{"formula": "reaction Ru(C2H5)Cp(CO)2* + O* → Ru(cyclo[CCHCHCHCH])(C2H5)(CO)2* + OH* on Ru(0001)", "xc": "r2SCAN+rVV10//rev-vdW-DF2", "remark": "the same calculation in rev-vdW-DF2 missed its lab check", "activation barrier from reactants adsorbed at infinite separation [eV]": 1.24}
{"formula": "elementary step MoO₂Br₂* + Si* ⟶ MoO₂Br* + SiBr* on Si-precovered Mo(110) at 10.7 Si per nm²", "case": "cell cross-section 1.12 nm^2", "xc": "optB88-vdW//rev-vdW-DF2", "remark": "the same calculation in rev-vdW-DF2 missed its lab check on clean surfaces' barriers; an adsorbed state may be short-lived; the surface itself rearranges; only an estimate, as no saddle converged", "activation barrier from reactants adsorbed at infinite separation [eV]": 0.36}